- AlMe2(OiPr) adsorbed on aminated monoclinic HfO2(001), with 3.8 bridging NH2 and 3.8 bridging OH per nm², coverage 0.95 per nm², intact: rev-vdW-DF2//r2SCAN+rVV10 (remark: not checked against measurements; counts from the monomer, though the vapour can be largely dimers; the surface is metastable, as it has a lower form) adsorbate binding energy Eb (more negative = stronger binding) -2.03 eV